First-principles data

At the SCAN+rVV10 level, PbSiS2Se2 (space group C2) shows a harmonic mean of the directional hole effective masses of 0.498 m_0. According to PBEsol, orthorhombic As₂BaSrZn (space group Cmc2₁) has a harmonic mean of the directional hole effective masses of 0.232 m_0, a polycrystalline shear modulus in the Voigt-Reuss-Hill approximation of 26.12 GPa, a Young's modulus (Voigt–Reuss–Hill average) of 65.44 GPa, an isotropic Poisson ratio (VRH) of 0.253 and a polycrystalline longitudinal elastic wave velocity vl of 3.875 km s⁻¹. According to MS0, rhombohedral Al₂BGa₂P₅ (space group R3m) has a harmonic mean of the directional hole effective masses of 0.311 m_0. According to r²SCAN, Cs4HgP2 (space group R-3m) has a harmonic mean of the directional hole effective masses of 1.260 m_0.